Ta2Nb2C3Si (space group R3m), +0.75% strain applied along the [0001] axis by MACE-MPA-0 (machine-learned potential) -> energy relative to the unstrained cell 0.437 meV/atom, uniaxial stress, positive in tension 1.511 GPa